Relaxed structures from a DFT study of Ge on Si's site near the interface of SiO2 on the polar faces of 4H-SiC

They can include metastable forms and reference structures, such as a clean host or a free molecule. Learned potentials proposed many of the starting structures, and made any amorphous part.

A periodic cell (C91GeH8O63Si119, charge -2), relaxed in r2SCAN:
282
Lattice="11.0972 0 0 -0.4268 11.089 0 -0.8096 0.6209 25.9901" pbc="T T T"
C 4.063 4.63 0.485
C 4.941 1.638 0.63
C 3.169 7.636 0.615
C 10.865 0.116 0.748
C 7.966 1.06 0.735
C 1.9 2.386 0.749
C 0.997 5.298 0.721
C 6.104 6.85 0.668
C 8.297 9.092 0.67
C 10.026 3.049 0.767
C 7.038 3.901 0.765
C 9.239 6.023 0.777
C 0.187 8.292 0.794
C 5.312 9.82 0.776
C 2.324 10.569 0.75
Si 3.638 2.899 1.229
Si 2.775 5.855 1.166
Si 6.593 2.189 1.346
Si 5.726 5.123 1.293
Ge 7.866 7.316 1.345
Si 4.871 8.091 1.333
Si 1.897 8.826 1.336
Si 7.038 10.34 1.276
Si 1.464 0.672 1.378
Si 0.616 3.573 1.382
Si 8.749 4.304 1.373
Si -0.202 6.583 1.428
Si 9.995 9.513 1.373
Si 4.04 11.05 1.355
Si 9.651 1.366 1.49
C 2.758 5.84 3.117
C 6.594 2.15 3.227
C 3.621 2.896 3.159
C 8.739 4.354 3.249
C 5.73 5.111 3.191
C 4.881 8.073 3.212
C 1.909 8.801 3.223
C 7.038 10.305 3.19
C 4.04 11.038 3.233
C 1.474 0.663 3.256
C 9.604 1.389 3.323
C 0.621 3.608 3.254
C -0.222 6.573 3.278
C 7.877 7.317 3.296
C 10.002 9.523 3.255
Si 5.311 3.382 3.832
Si 2.338 4.121 3.819
Si 4.451 6.339 3.815
Si 1.5 7.062 3.847
Si 6.587 8.572 3.847
Si 6.178 0.423 3.857
Si 3.185 1.173 3.854
Si 0.213 1.891 3.905
Si 8.298 2.623 3.886
Si 10.45 4.839 3.884
Si 7.437 5.583 3.863
Si 9.589 7.803 3.894
Si 3.61 9.305 3.861
Si 0.624 10.022 3.875
Si 8.724 10.752 3.894
C 5.308 3.361 5.74
C 2.341 4.105 5.732
C 4.45 6.324 5.726
C 1.49 7.055 5.743
C 6.584 8.548 5.746
C 6.166 0.4 5.752
C 3.182 1.151 5.759
C 0.198 1.879 5.788
C 8.295 2.615 5.767
C 10.439 4.833 5.766
C 7.439 5.574 5.752
C 9.586 7.791 5.776
C 3.604 9.283 5.756
C 0.619 10.011 5.772
C 8.722 10.737 5.778
Si 1.481 0.653 6.401
Si 9.576 1.38 6.385
Si 6.585 2.123 6.378
Si 3.609 2.874 6.383
Si 0.639 3.613 6.379
Si 8.725 4.344 6.373
Si 5.727 5.093 6.362
Si 2.758 5.827 6.379
Si -0.215 6.561 6.374
Si 7.862 7.311 6.365
Si 4.88 8.05 6.374
Si 1.906 8.781 6.386
Si 10.009 9.517 6.399
Si 7.011 10.265 6.398
Si 4.035 11.007 6.387
C 5.728 5.107 8.25
C 7.864 7.326 8.246
C 1.48 0.665 8.295
C 9.577 1.389 8.264
C 6.582 2.123 8.266
C 3.614 2.882 8.289
C 0.644 3.622 8.262
C 8.732 4.352 8.255
C 2.76 5.836 8.283
C -0.212 6.577 8.254
C 4.886 8.059 8.273
C 1.908 8.791 8.283
C 10.012 9.533 8.286
C 7.015 10.275 8.293
C 4.035 11.017 8.29
Si 6.995 3.855 8.845
Si 9.164 6.108 8.838
Si 7.875 0.915 8.919
Si 4.883 1.648 8.943
Si 1.911 2.397 8.925
Si 10.039 3.106 8.859
Si 4.036 4.606 8.922
Si 1.054 5.343 8.913
Si 6.165 6.829 8.894
Si 3.189 7.561 8.919
Si 0.199 8.3 8.905
Si 8.298 9.044 8.908
Si 5.309 9.782 8.923
Si 2.332 10.52 8.918
Si -0.663 11.263 8.912
C 10.051 3.104 10.723
C 6.992 3.856 10.702
C 9.163 6.122 10.692
C 7.882 0.93 10.837
C 1.913 2.415 10.835
C 4.04 4.616 10.831
C 1.054 5.348 10.828
C 6.17 6.834 10.797
C 3.194 7.573 10.831
C 0.198 8.302 10.797
C 8.299 9.053 10.804
C 5.312 9.789 10.833
C 2.33 10.53 10.812
C -0.664 11.277 10.804
C 4.884 1.652 10.871
Si 8.735 4.36 11.129
Si 1.474 0.68 11.416
Si 5.774 5.093 11.404
Si -0.259 6.567 11.409
Si 7.888 7.304 11.402
Si 1.898 8.804 11.425
Si 10.016 9.545 11.403
Si 7.024 10.283 11.446
Si 9.596 1.432 11.461
Si 6.604 2.173 11.46
Si 3.608 2.904 11.502
Si 0.603 3.622 11.466
Si 2.767 5.846 11.46
Si 4.904 8.062 11.47
Si 4.023 11.002 11.48
C 8.737 4.335 12.858
C 1.478 0.671 13.279
C 5.814 5.076 13.288
C -0.286 6.533 13.311
C 7.9 7.27 13.302
C 1.877 8.791 13.307
C 10.015 9.559 13.28
C 7.021 10.277 13.342
C 9.585 1.452 13.441
C 6.618 2.174 13.399
C 0.565 3.622 13.422
C 2.78 5.855 13.373
C 4.917 8.051 13.421
C 4.02 10.976 13.41
C 3.58 2.916 13.472
Si 7.633 5.44 13.831
Si 8.354 2.868 13.918
Si 10.2 4.794 13.88
Si 4.551 6.294 13.929
Si 1.416 7.067 13.907
Si 9.596 7.814 13.853
Si 0.617 10.04 13.895
Si 8.729 10.781 13.938
Si 6.17 0.425 13.969
Si 3.163 1.143 13.966
Si 0.225 1.872 13.99
Si 5.345 3.408 13.963
Si 2.247 4.188 14.047
Si 6.661 8.524 13.973
Si 3.556 9.214 14.035
C 8.721 4.401 15.181
H 1.258 7.138 15.356
O 9.538 7.948 15.493
O 0.671 10.206 15.549
O 6.046 0.421 15.592
O 2.96 1.023 15.605
O 5.493 3.613 15.609
O 4.769 6.159 15.571
O 6.984 8.568 15.616
O 8.734 10.524 15.578
O 0.426 1.656 15.665
O 2.015 4.462 15.677
O 3.325 8.945 15.664
Si 8.486 9.01 16.134
Si 1.531 0.545 16.222
H 8.704 4.444 16.267
Si 5.181 4.908 16.524
Si 6.209 0.748 17.144
H 10.382 1.736 17.059
Si 2.404 5.127 17.105
O 2.438 6.744 17.117
Si 3.076 8.24 17.112
O 7.43 1.789 17.321
O 3.885 4.573 17.441
O 4.871 1.458 17.744
O 6.275 5.275 17.658
O 8.75 8.965 17.708
O 4.539 8.172 17.791
O 1.225 11.505 17.829
O 10.007 1.538 17.931
O 6.068 10.413 17.883
O 2.091 9.1 18.076
O 1.496 4.578 18.331
Si 8.599 2.153 18.373
O 8.717 3.774 18.522
Si 5.569 9.066 18.638
O 8.942 6.485 18.699
Si 8.385 7.992 18.938
Si 1.474 10.325 18.936
Si 4.549 2.213 19.144
O 6.773 8.069 19.053
Si 5.876 5.035 19.249
O 2.986 2.597 19.286
O 5.486 3.479 19.421
Si 8.695 5.079 19.483
O 0.055 10.017 19.639
Si 1.877 3.703 19.654
H 4.83 5.932 19.728
O 8.162 1.448 19.764
O 4.834 9.544 19.982
O 7.221 5.231 20.135
O 0.52 2.999 20.194
O 2.494 10.671 20.171
O 4.965 1.156 20.284
O 9.042 8.589 20.275
O 9.799 4.876 20.638
Si 4.048 10.762 20.673
Si 10.089 9.695 20.813
O 2.435 4.65 20.875
Si 8.662 1.169 21.271
Si -0.521 3.609 21.293
O 9.25 10.991 21.3
O 9.514 2.482 21.713
O 1.063 6.706 21.736
O -0.224 9.029 22.061
O 7.336 0.939 22.186
Si 1.656 5.255 22.174
O 4.513 10.669 22.218
O 0.41 4.226 22.486
Si 0.208 7.642 22.75
Si 5.614 11.534 23.061
O 9.984 6.79 23.18
O 2.532 5.515 23.5
O 5.211 1.584 23.808
O 1.154 7.929 24.03
O 8.87 4.452 24.069
O 4.111 3.707 24.196
O 3.932 8.197 24.235
O 2.62 1.594 24.349
O 9.763 2.028 24.298
O 5.074 6.001 24.274
O 6.675 8.259 24.281
O 2.388 10.13 24.316
O 8.712 10.388 24.292
O 6.162 10.661 24.282
O 0.006 11.243 24.318
Si 9.619 5.868 24.457
Si 3.683 5.179 24.607
Si 4.072 2.216 24.749
Si 5.308 7.521 24.806
Si 2.446 8.577 24.766
Si 7.322 9.691 24.825
Si 1.504 11.33 24.905
Si 9.639 11.627 24.882
Si 8.806 3.123 25.04
O 7.445 2.157 25.312
O -0.068 5.674 25.271
O 8.569 6.754 25.324
H 1.007 3.021 25.644
H 6.259 4.504 25.66
H -0.643 8.867 25.688
H 4.469 10.454 25.674

A periodic cell (C91GeH8O63Si119, charge +2), relaxed in r2SCAN:
282
Lattice="11.0972 0 0 -0.4268 11.089 0 -0.8096 0.6209 25.9901" pbc="T T T"
C 4.055 4.622 0.486
C 4.932 1.631 0.631
C 3.166 7.624 0.602
C 10.862 0.11 0.739
C 7.965 1.046 0.71
C 1.888 2.377 0.742
C 0.977 5.283 0.69
C 6.102 6.841 0.658
C 8.296 9.082 0.66
C 2.321 10.558 0.738
C 10.018 3.033 0.761
C 7.03 3.886 0.756
C 9.243 6.006 0.753
C 0.187 8.286 0.782
C 5.306 9.813 0.763
Si 3.624 2.895 1.216
Si 2.762 5.856 1.152
Si 6.587 2.175 1.331
Si 5.722 5.121 1.275
Ge 7.855 7.321 1.334
Si 4.864 8.088 1.314
Si 1.899 8.823 1.323
Si 7.028 10.333 1.251
Si 4.032 11.042 1.344
Si 1.462 0.659 1.36
Si 0.602 3.567 1.368
Si 8.74 4.29 1.367
Si -0.205 6.593 1.423
Si 9.989 9.512 1.359
Si 9.638 1.355 1.477
C 3.622 2.893 3.149
C 2.751 5.838 3.109
C 1.472 0.665 3.244
C 6.598 2.145 3.219
C 0.62 3.604 3.246
C 8.738 4.352 3.242
C 5.73 5.106 3.18
C 4.881 8.067 3.201
C 1.908 8.802 3.215
C 10.004 9.517 3.244
C 7.038 10.307 3.176
C 4.038 11.031 3.226
C 9.605 1.382 3.314
C -0.219 6.566 3.27
C 7.88 7.314 3.284
Si 3.186 1.176 3.845
Si 5.308 3.383 3.83
Si 2.342 4.122 3.809
Si 4.45 6.338 3.812
Si 1.502 7.073 3.841
Si 6.586 8.575 3.838
Si 6.17 0.426 3.85
Si 0.212 1.891 3.909
Si 8.3 2.628 3.877
Si 10.445 4.839 3.879
Si 7.436 5.584 3.857
Si 9.588 7.808 3.893
Si 3.607 9.306 3.854
Si 0.622 10.026 3.869
Si 8.727 10.749 3.888
C 6.173 0.412 5.744
C 3.187 1.167 5.749
C 5.316 3.375 5.732
C 2.346 4.12 5.723
C 7.444 5.586 5.745
C 4.457 6.338 5.718
C 1.497 7.069 5.736
C 6.59 8.563 5.734
C 3.61 9.299 5.749
C 0.204 1.893 5.784
C 8.301 2.626 5.759
C 10.445 4.845 5.759
C 9.593 7.804 5.77
C 0.626 10.026 5.765
C 8.728 10.749 5.77
Si 1.487 0.663 6.398
Si 9.584 1.391 6.382
Si 6.59 2.131 6.372
Si 3.616 2.886 6.38
Si 0.643 3.623 6.376
Si 8.732 4.353 6.37
Si 5.733 5.102 6.359
Si 2.767 5.837 6.377
Si -0.209 6.572 6.371
Si 7.87 7.321 6.361
Si 4.887 8.061 6.369
Si 1.912 8.793 6.385
Si 10.018 9.528 6.399
Si 7.02 10.274 6.394
Si 4.041 11.02 6.385
C 8.734 4.355 8.247
C 5.728 5.109 8.241
C -0.208 6.579 8.246
C 7.865 7.33 8.236
C 1.482 0.669 8.287
C 9.58 1.389 8.256
C 6.584 2.124 8.256
C 3.616 2.884 8.28
C 0.647 3.626 8.257
C 2.762 5.84 8.275
C 4.888 8.061 8.263
C 1.91 8.795 8.275
C 10.015 9.535 8.281
C 7.017 10.278 8.284
C 4.038 11.019 8.282
Si 6.996 3.853 8.841
Si 9.168 6.111 8.831
Si 7.879 0.914 8.921
Si 4.887 1.647 8.943
Si 1.915 2.397 8.928
Si 10.044 3.103 8.857
Si 4.038 4.604 8.922
Si 1.059 5.342 8.917
Si 6.169 6.827 8.893
Si 3.193 7.561 8.921
Si 0.204 8.297 8.906
Si 8.302 9.042 8.909
Si 5.313 9.78 8.925
Si 2.337 10.518 8.918
Si -0.657 11.263 8.914
C 10.055 3.092 10.719
C 6.985 3.847 10.69
C 9.164 6.12 10.678
C 7.881 0.922 10.828
C 1.91 2.409 10.831
C 4.04 4.609 10.826
C 1.054 5.342 10.823
C 6.168 6.829 10.787
C 3.195 7.567 10.824
C 0.195 8.294 10.794
C 8.298 9.044 10.8
C 5.311 9.783 10.827
C 2.329 10.523 10.804
C -0.666 11.275 10.802
C 4.882 1.649 10.869
Si 8.726 4.361 11.114
Si 1.472 0.678 11.423
Si 5.769 5.095 11.404
Si -0.259 6.563 11.414
Si 7.88 7.302 11.404
Si 1.895 8.801 11.433
Si 10.012 9.545 11.412
Si 9.585 1.427 11.472
Si 6.605 2.165 11.466
Si 3.601 2.904 11.515
Si 0.604 3.624 11.474
Si 2.764 5.846 11.471
Si 4.901 8.062 11.479
Si 7.019 10.281 11.455
Si 4.021 10.999 11.492
C 8.749 4.328 12.837
C 1.481 0.675 13.273
C 5.822 5.075 13.278
C -0.282 6.531 13.311
C 7.906 7.265 13.295
C 1.88 8.794 13.302
C 10.02 9.555 13.276
C 7.024 10.276 13.337
C 9.588 1.448 13.441
C 6.623 2.173 13.393
C 0.57 3.623 13.417
C 2.788 5.857 13.371
C 4.924 8.052 13.414
C 4.022 10.976 13.406
C 3.587 2.919 13.47
Si 7.638 5.436 13.821
Si 8.355 2.878 13.906
Si 10.197 4.793 13.875
Si 4.557 6.298 13.945
Si 1.422 7.073 13.919
Si 9.597 7.816 13.873
Si 0.619 10.046 13.907
Si 6.168 0.425 13.984
Si 3.166 1.146 13.981
Si 0.229 1.874 14.014
Si 5.35 3.412 13.985
Si 6.663 8.526 13.986
Si 8.73 10.776 13.953
Si 2.247 4.197 14.066
Si 3.556 9.214 14.054
C 8.717 4.409 15.165
H 1.258 7.148 15.364
O 9.538 7.95 15.498
O 0.671 10.217 15.546
O 6.05 0.426 15.592
O 2.962 1.024 15.606
O 5.518 3.627 15.609
O 4.8 6.16 15.566
O 6.991 8.564 15.611
O 8.735 10.521 15.579
O 0.439 1.666 15.665
O 1.982 4.482 15.672
O 3.322 8.935 15.66
Si 1.535 0.548 16.245
Si 8.487 9.012 16.16
H 8.695 4.451 16.251
Si 5.185 4.912 16.547
H 10.417 1.784 17.125
Si 2.391 5.129 17.119
O 2.438 6.745 17.1
Si 3.076 8.241 17.13
Si 6.224 0.744 17.16
O 7.456 1.778 17.298
O 3.872 4.56 17.415
O 6.273 5.283 17.671
O 8.753 8.967 17.723
O 4.889 1.457 17.751
O 4.543 8.172 17.786
O 1.225 11.511 17.839
O 6.081 10.399 17.87
O 10.016 1.531 17.966
O 2.085 9.108 18.068
O 1.49 4.572 18.338
Si 8.601 2.158 18.379
O 8.717 3.78 18.5
Si 5.575 9.06 18.644
O 8.949 6.485 18.692
Si 1.469 10.324 18.949
Si 8.386 7.985 18.953
O 6.774 8.059 19.053
Si 4.557 2.213 19.153
O 2.992 2.593 19.278
Si 5.885 5.038 19.273
O 5.488 3.482 19.423
Si 8.704 5.079 19.474
O 0.046 10.016 19.635
Si 1.88 3.688 19.659
H 4.833 5.933 19.744
O 8.14 1.46 19.767
O 4.837 9.547 19.981
O 7.237 5.229 20.144
O 0.529 2.981 20.207
O 2.488 10.664 20.18
O 4.964 1.155 20.297
O 9.038 8.584 20.291
O 9.811 4.87 20.627
Si 4.043 10.758 20.668
Si 10.079 9.703 20.808
O 2.434 4.642 20.88
Si 8.657 1.175 21.264
Si -0.522 3.602 21.286
O 9.243 10.997 21.303
O 9.506 2.485 21.725
O 1.066 6.712 21.734
O -0.229 9.047 22.068
O 7.342 0.936 22.203
Si 1.644 5.252 22.159
O 4.501 10.661 22.223
O 0.394 4.235 22.494
Si 0.202 7.653 22.724
Si 5.612 11.52 23.042
O 9.975 6.797 23.169
O 2.514 5.514 23.507
O 5.224 1.562 23.834
O 1.132 7.926 24.034
O 8.839 4.451 24.079
O 4.113 3.699 24.209
O 3.932 8.179 24.23
O 9.771 2.023 24.299
O 5.08 5.982 24.284
O 6.694 8.23 24.292
O 2.404 10.122 24.323
O 8.716 10.371 24.297
O 6.151 10.64 24.279
O 0.007 11.223 24.314
O 2.613 1.593 24.356
Si 9.611 5.861 24.415
Si 3.676 5.174 24.576
Si 4.073 2.203 24.727
Si 2.441 8.562 24.731
Si 5.31 7.507 24.78
Si 7.32 9.68 24.797
Si 1.505 11.319 24.878
Si 9.64 11.615 24.854
Si 8.803 3.11 25.017
O 7.447 2.132 25.313
O -0.087 5.68 25.272
O 8.585 6.747 25.333
H 0.996 3.011 25.636
H 6.249 4.489 25.65
H -0.639 8.858 25.676
H 4.466 10.445 25.66

A periodic cell (C91GeH8O63Si119, charge -1, net moment 1 μB), relaxed in r2SCAN:
282
Lattice="11.0972 0 0 -0.4268 11.089 0 -0.8096 0.6209 25.9901" pbc="T T T"
C 4.061 4.626 0.49
C 4.938 1.634 0.635
C 3.166 7.63 0.615
C 10.862 0.113 0.749
C 7.964 1.054 0.733
C 1.895 2.381 0.75
C 0.993 5.294 0.72
C 6.1 6.846 0.669
C 8.295 9.087 0.671
C 10.023 3.044 0.77
C 7.035 3.896 0.767
C 9.237 6.019 0.778
C 0.184 8.288 0.794
C 5.309 9.816 0.776
C 2.321 10.562 0.751
Si 3.632 2.896 1.227
Si 2.768 5.851 1.164
Si 6.595 2.183 1.344
Si 5.727 5.121 1.289
Ge 7.863 7.311 1.343
Si 4.868 8.087 1.329
Si 1.895 8.821 1.335
Si 7.035 10.335 1.271
Si 1.463 0.666 1.375
Si 0.613 3.571 1.379
Si 8.747 4.301 1.375
Si -0.204 6.579 1.427
Si 9.992 9.509 1.37
Si 4.038 11.045 1.355
Si 9.646 1.362 1.489
C 2.756 5.839 3.119
C 6.594 2.149 3.228
C 3.621 2.896 3.158
C 5.73 5.11 3.191
C 4.879 8.072 3.213
C 1.907 8.801 3.224
C 7.037 10.306 3.189
C 4.038 11.036 3.234
C 1.472 0.663 3.255
C 9.603 1.386 3.324
C 0.62 3.606 3.255
C 8.738 4.353 3.251
C -0.222 6.57 3.28
C 7.875 7.317 3.296
C 10.001 9.52 3.254
Si 5.311 3.383 3.834
Si 2.34 4.122 3.817
Si 4.45 6.339 3.816
Si 1.499 7.064 3.846
Si 6.587 8.572 3.846
Si 6.175 0.424 3.856
Si 3.185 1.174 3.852
Si 0.212 1.891 3.908
Si 8.299 2.626 3.885
Si 10.449 4.84 3.884
Si 7.438 5.584 3.863
Si 9.588 7.803 3.895
Si 3.608 9.305 3.86
Si 0.622 10.022 3.875
Si 8.725 10.75 3.893
C 5.311 3.37 5.741
C 2.343 4.114 5.731
C 4.453 6.332 5.726
C 1.493 7.063 5.744
C 6.586 8.557 5.745
C 6.169 0.408 5.752
C 3.184 1.161 5.758
C 0.2 1.887 5.789
C 8.297 2.622 5.767
C 10.441 4.84 5.767
C 7.441 5.581 5.753
C 9.589 7.798 5.777
C 3.606 9.293 5.757
C 0.621 10.019 5.772
C 8.724 10.744 5.778
Si 1.482 0.66 6.4
Si 9.578 1.387 6.384
Si 6.586 2.129 6.376
Si 3.612 2.882 6.383
Si 0.64 3.62 6.378
Si 8.727 4.35 6.374
Si 5.729 5.1 6.362
Si 2.761 5.834 6.379
Si -0.214 6.568 6.373
Si 7.864 7.318 6.364
Si 4.882 8.058 6.373
Si 1.907 8.788 6.387
Si 10.011 9.524 6.4
Si 7.014 10.271 6.397
Si 4.036 11.015 6.388
C 5.727 5.108 8.249
C 7.864 7.329 8.244
C 1.48 0.667 8.294
C 9.578 1.39 8.261
C 6.582 2.124 8.264
C 3.615 2.883 8.288
C 0.645 3.624 8.261
C 8.733 4.354 8.255
C 2.76 5.838 8.282
C -0.211 6.578 8.253
C 4.886 8.061 8.271
C 1.908 8.793 8.282
C 10.012 9.534 8.287
C 7.016 10.277 8.291
C 4.036 11.018 8.289
Si 6.994 3.856 8.843
Si 9.164 6.111 8.834
Si 7.876 0.916 8.918
Si 4.884 1.65 8.942
Si 1.911 2.398 8.925
Si 10.041 3.105 8.856
Si 4.035 4.607 8.921
Si 1.054 5.343 8.912
Si 6.165 6.829 8.893
Si 3.189 7.563 8.919
Si 0.199 8.3 8.905
Si 8.298 9.044 8.908
Si 5.31 9.782 8.923
Si 2.332 10.521 8.917
Si -0.663 11.264 8.911
C 10.052 3.098 10.72
C 6.988 3.851 10.698
C 9.163 6.12 10.687
C 7.88 0.925 10.834
C 1.911 2.411 10.835
C 4.04 4.611 10.831
C 1.053 5.344 10.827
C 6.168 6.831 10.794
C 3.194 7.569 10.829
C 0.196 8.297 10.798
C 8.298 9.048 10.805
C 5.311 9.785 10.832
C 2.329 10.526 10.81
C -0.666 11.275 10.806
C 4.883 1.651 10.873
Si 8.734 4.356 11.118
Si 1.473 0.677 11.416
Si 5.773 5.092 11.4
Si -0.257 6.563 11.407
Si 7.884 7.301 11.4
Si 1.898 8.8 11.426
Si 10.015 9.543 11.405
Si 7.022 10.28 11.447
Si 9.591 1.428 11.46
Si 6.606 2.167 11.459
Si 3.604 2.902 11.504
Si 0.604 3.621 11.464
Si 2.766 5.844 11.461
Si 4.903 8.06 11.47
Si 4.023 10.999 11.483
C 8.738 4.337 12.845
C 1.478 0.674 13.277
C 5.815 5.078 13.284
C -0.285 6.533 13.312
C 7.901 7.27 13.3
C 1.878 8.794 13.305
C 10.016 9.558 13.279
C 7.021 10.278 13.34
C 9.585 1.452 13.442
C 6.619 2.175 13.396
C 0.566 3.625 13.421
C 2.782 5.857 13.372
C 4.918 8.053 13.418
C 4.02 10.978 13.409
C 3.582 2.918 13.472
Si 7.635 5.438 13.819
Si 8.355 2.875 13.903
Si 10.197 4.793 13.87
Si 4.553 6.297 13.932
Si 1.419 7.071 13.908
Si 9.596 7.815 13.859
Si 0.618 10.043 13.897
Si 8.729 10.779 13.941
Si 6.169 0.426 13.971
Si 3.164 1.145 13.969
Si 0.226 1.873 13.998
Si 5.347 3.41 13.97
Si 6.661 8.526 13.975
Si 3.556 9.215 14.039
Si 2.247 4.192 14.051
C 8.72 4.405 15.169
H 1.26 7.145 15.356
O 9.538 7.95 15.495
O 0.671 10.211 15.547
O 6.052 0.425 15.59
O 2.96 1.026 15.605
O 5.503 3.619 15.609
O 4.782 6.162 15.568
O 6.986 8.568 15.613
O 8.734 10.524 15.577
O 0.43 1.66 15.665
O 2.001 4.473 15.674
O 3.325 8.944 15.662
Si 8.485 9.012 16.141
Si 1.532 0.546 16.228
H 8.701 4.447 16.255
Si 5.183 4.911 16.529
Si 6.215 0.748 17.147
H 10.393 1.747 17.079
Si 2.399 5.129 17.107
O 2.44 6.746 17.111
Si 3.077 8.243 17.116
O 7.439 1.788 17.314
O 3.881 4.57 17.43
O 4.877 1.459 17.744
O 6.275 5.279 17.661
O 8.75 8.967 17.712
O 4.541 8.175 17.789
O 1.225 11.506 17.832
O 10.01 1.534 17.943
O 6.073 10.411 17.879
O 2.091 9.104 18.074
O 1.496 4.579 18.333
Si 8.601 2.155 18.377
O 8.719 3.777 18.515
Si 5.572 9.066 18.64
O 8.944 6.485 18.698
Si 8.385 7.991 18.942
Si 1.474 10.326 18.941
Si 4.552 2.214 19.144
O 6.773 8.067 19.053
O 2.989 2.598 19.282
Si 5.881 5.037 19.255
O 5.488 3.48 19.418
Si 8.7 5.079 19.481
O 0.054 10.016 19.64
Si 1.879 3.701 19.656
H 4.832 5.932 19.731
O 8.156 1.454 19.767
O 4.836 9.546 19.982
O 7.227 5.23 20.137
O 0.524 2.995 20.196
O 2.494 10.671 20.174
O 4.966 1.157 20.285
O 9.042 8.588 20.279
O 9.804 4.874 20.635
Si 4.049 10.762 20.673
Si 10.087 9.696 20.814
O 2.436 4.649 20.876
Si 8.662 1.171 21.271
Si -0.519 3.607 21.292
O 9.248 10.992 21.3
O 9.515 2.482 21.717
O 1.063 6.707 21.738
O -0.227 9.03 22.065
O 7.338 0.939 22.192
Si 1.654 5.255 22.172
O 4.512 10.669 22.22
O 0.409 4.227 22.488
Si 0.204 7.642 22.748
Si 5.615 11.531 23.059
O 9.981 6.787 23.182
O 2.529 5.515 23.503
O 5.214 1.579 23.817
O 1.146 7.925 24.035
O 8.862 4.449 24.076
O 4.107 3.702 24.204
O 3.929 8.188 24.237
O 9.767 2.026 24.301
O 5.075 5.993 24.281
O 6.675 8.252 24.286
O 2.39 10.124 24.322
O 8.711 10.383 24.297
O 6.159 10.657 24.284
O 0.005 11.235 24.321
O 2.619 1.589 24.355
Si 9.617 5.864 24.454
Si 3.68 5.176 24.603
Si 4.072 2.21 24.747
Si 5.307 7.515 24.804
Si 2.442 8.569 24.761
Si 7.32 9.687 24.822
Si 1.502 11.323 24.902
Si 9.638 11.623 24.879
Si 8.806 3.119 25.039
O 7.447 2.148 25.315
O -0.071 5.665 25.274
O 8.568 6.748 25.328
H 1.003 3.015 25.645
H 6.256 4.5 25.662
H -0.645 8.863 25.689
H 4.466 10.45 25.674
